compound & space group & system & method & remark & result \\
\hline
Y4NbV3Si4 & I-42m & on the lattice of Sc4NbV3Si4 & r²SCAN & - & calculated band gap 0.00 eV \\
LiSrCuCl6 (lithium strontium copper chloride) & P312 & - & SevenNet-0 (machine-learned potential) & - & shear modulus (Hill average) 9.46 GPa; Young's modulus (Hill average) 25.68 GPa; elastic constant C11 42.65 GPa; elastic constant C12 25.81 GPa; elastic constant C13 22.29 GPa; elastic constant C33 42.56 GPa \\
Li4CuSi & P4/mmm & - & WC & - & density of states within about 0.2 eV of the Fermi level 0.324 states/eV per atom \\
ScHfIr2 intermetallic & Cmmm & - & r²SCAN & - & resistivity at 300 K 14.4 μΩ cm \\
AlSbO4 & P21/c & on the lattice of ScSbO4 & DFT-LDA & - & calculated smallest direct gap 0.675 eV \\
PbRu2O6 (lead ruthenium oxide) & P-31m & - & GGA-PBEsol & - & energy of formation -1.06 eV per atom \\
aluminum vanadate (AlVO4) & Cmcm & - & GGA-PBEsol & - & shear modulus (Hill average) 70.16 GPa; Young's modulus (Hill average) 174.6 GPa; Poisson's ratio (Hill average) 0.244; longitudinal speed of sound in a polycrystal 7.545 km/s; transverse speed of sound in a polycrystal 4.390 km/s \\
KRbAg2O4 (potassium rubidium silver oxide) & Amm2 & - & r²SCAN & - & mean distance from K to its 6 nearest neighbours 2.832 Å \\
ZrCu5Sb (zirconium copper antimonide) & P4/mmm & - & AM05 & - & density of states within about 0.2 eV of the Fermi level 0.609 states/eV per atom \\
CdHgZn2S4 (cadmium mercury zinc sulfide) & Cm & [010] axis strained uniaxially by +1.5% & r²SCAN & - & lattice constant a 14.63 Å; lattice constant b 4.023 Å; lattice constant c 6.900 Å; density 5.257 g/cm³; mean distance to the nearest neighbour 2.394 Å; shortest distance from S to its first shell of neighbours 2.320 Å \\
Li6YLuAs4 (lithium yttrium lutetium arsenide) & C2/m & +2% (100) biaxial strain & GGA-PBEsol & - & lowest optical phonon at the zone centre (negative if imaginary) 80.35 cm⁻¹ \\
Sr2CaRuSe6 (strontium calcium ruthenium selenide) & I4/m & - & mBEEF & - & energy of formation -1.19 eV per atom \\
Lu3C2 & P-3m1 & - & MS-B86bl & - & density of states within about 0.2 eV of the Fermi level 0.492 states/eV per atom \\
YZr2Al intermetallic & P4/mmm & lattice fixed to that of ScZr2Al & optPBE-vdW & - & lowest optical phonon at the zone centre (negative if imaginary) 153.1 cm⁻¹ \\
GeSiC2 & R3m & [0001] axis strained uniaxially by +1% & PET-OMAD-S (machine-learned potential) & - & mean lattice thermal conductivity at 300 K 171.8 W/(m K); lattice thermal conductivity across the c axis at 300 K 197.4 W/(m K); lattice thermal conductivity along the c axis at 300 K 120.8 W/(m K); mean lattice thermal conductivity at 300 K with a single isotope of each element 225.1 W/(m K) \\
Ba2Te2SeS3 & Fmm2 & - & r²SCAN & doubtful: the cell and its end members may not have kept one structure & energy of mixing from BaTeSe2 and BaTeS2 in the P4mm structure 7.533 meV/atom \\